LiScTe2 (P-3m1, no. 164) by HSE06 hybrid DFT → theoretical minimum direct band gap 2.09 eV